germanium-III, applied [110]–[001] shear of +1.12% / DFT-PBEsol / energy relative to the unstrained cell 0.394 meV/atom / shear stress 0.551 GPa
ordered BaSe$_{0.25}$S$_{0.5}$Te$_{0.25}$ (space group Pmmm), uniaxial [001] strain of +0.5% / DFT-r2SCAN / energy relative to the unstrained cell 0.142 meV/atom / uniaxial stress, positive in tension 0.246 GPa
Cu$_{10}$InSn (space group C2/m), (010) in-plane biaxial strain of -2.4% / DFT-PBEsol / energy relative to the unstrained cell 8.683 meV/atom / mean in-plane stress, positive in tension -4.476 GPa
tetragonal SrC2 (space group I4/mmm), +1% biaxial strain in the (100) plane, other dimensions held / DFT-PBEsol / energy relative to the unstrained cell 1.672 meV/atom / mean in-plane stress, positive in tension 1.478 GPa